DFT results

The (11-1) surface of HgCdO2 [C2/m] was studied in band alignment in G0W0 (on r²SCAN's bands), where its ionisation energy by G0W0 equals 6.26 eV. Cd2As2O7 [C2/c] was studied in r²SCAN, where its theoretical band gap equals 2.55 eV. The (101) facet of tetragonal lithium copper gallium telluride (LiCuGa2Te4) [I-4] was studied in r²SCAN+rVV10, where its surface energy equals 0.50 J/m2. Within r²SCAN, the (101) surface of Pt8Te [I4/mmm] is found to have a surface energy of 1.21 J/m2. Within GGA-PBEsol, trigonal iron gallium silicide (Fe3GaSi2) [P-3m1] is found to have a magnetic moment of 0.00 μB/atom. the orthorhombic intermetallic ScMg3Au2(010) surface [Pmc2_1] was studied in r²SCAN, where its surface energy equals 0.98 J/m2. Within r²SCAN, orthorhombic intermetallic Co5Al6 [Immm] is found to have a density of 5.65 g/cm³, an energy above competing phases of 47 meV/atom, a cohesive energy of 4.57 eV/atom and a states at Fermi level of 0.31 per eV per atom. Within r²SCAN, the (012) facet of orthorhombic barium strontium gold silicide (BaSrAuSi3) [Fmmm] is found to have a work function of 3.17 eV. Within HSEsol, trigonal aluminum molybdenum nitride (Al35MoN36) [P3m1] is found to have a density of 3.45 g/cm³ and an energy above competing phases of 50 meV/atom. When BeTe (F-43m) is measured, the cohesive energy is 661 kJ/mol (heats of formation). When BeTe (zincblende, F-43m) is measured, the density is 5.09 g/cm³ (calculated (X-ray) density). Within r²SCAN+rVV10, wurtzite BeTe is found to have a density of 5.06 g/cm³ and a cohesive energy of 3.65 eV/atom. cubic cadmium zinc telluride (Cd3ZnTe4) [P-43m] was studied in derived from a search for surface states (r²SCAN+rVV10), where its share of the crystal's semilocal gap that the face keeps equals 99 %. Within r²SCAN, the (201) surface of Mn2Pd6Cu [P42/mnm] is found to have a surface energy of 1.67 J/m2. orthorhombic intermetallic VCu2 [Cmme] was studied in r²SCAN, where its shear modulus equals 43 GPa and its Young's modulus equals 120 GPa. Within revTPSS, orthorhombic intermetallic SrMg4Ga2 [Cmmm] is found to have a volume of 23.6 Å³/atom. cubic Cd4B6O13 [I-43m] was studied in HSE, where its theoretical band gap equals 4.20 eV. Within HSE, orthorhombic silver lead telluride (Ag2PbTe3) [Imm2] is found to have a theoretical band gap of 0.00 eV. Within r²SCAN+rVV10, monoclinic HgAg2GeSe2S2 [C2] is found to have an energy of the cheapest swap of two unlike atoms of 0.11 eV. HgS2 [Pbca] (no spin) was studied in HSE, where its formation energy equals -0.06 eV/atom. The (112) surface of Rh2ZrGa [I4/mmm] was studied in the study of adsorption in HSE06 (starting from r²SCAN's structures), where its adsorption energy of H by HSE06 equals -0.65 eV, its adsorption energy of S by HSE06 equals -1.868 eV and its adsorption energy of H less that of S by HSE06 equals 1.22 eV. Within r²SCAN, the (100) facet of tetragonal lead lanthanum telluride (PbLa2Te4) [I-42d] is found to have a surface energy of 0.35 J/m2. cubic vanadium palladium germanide (V6PdGe) [Pm-3] was studied in r²SCAN, where its bulk modulus equals 158 GPa. monoclinic Lu12Y11MoO48 [Cm] was studied in r²SCAN, where its volume equals 12.4 Å³/atom. In experiments on Rb (Im-3m), the work function is 2.18 eV. the cubic Rb(111) surface [Fm-3m] was studied in r²SCAN+rVV10, where its work function equals 2.32 eV. CrTe16Se7O56 [Cm] was studied in HSE06+D3, where its volume equals 15.0 Å³/atom. Within r²SCAN, BaAuTl3 [I4mm] is found to have a bulk modulus of 39 GPa. The (011) facet of orthorhombic lanthanum silver nitride (La3AgN) [Cmcm] was studied in r²SCAN, where its surface energy equals 0.77 J/m2. orthorhombic intermetallic MnNi5 [Cmmm] was studied in r²SCAN, where its magnetic moment equals 1.17 μB/atom. hexagonal intermetallic YMn6Sn6 [P6/mmm] was studied in r²SCAN, where its density equals 7.35 g/cm³, its energy above competing phases equals 4 meV/atom, its cohesive energy equals 3.50 eV/atom and its states at Fermi level equals 0.64 per eV per atom. Within revTPSS, interstitial N in Nd3Zn4Si4 [Immm] (remark: 4f moments left out) is found to have a change of the cell's net moment with one N atom added of 0.00 μB. Within HSEsol, tetragonal lead zinc beryllium selenide (PbZn15Be16Se32) [I-4] is found to have a magnetic moment of 0.00 μB/atom. trigonal NbSeS [P-3m1] (spin polarization neglected) was studied in r²SCAN+rVV10, where its formation energy equals -1.10 eV/atom. Within r²SCAN, the (100) facet of monoclinic titanium niobium carbide (TiNb5C4) [C2/m] is found to have a surface energy of 2.19 J/m2.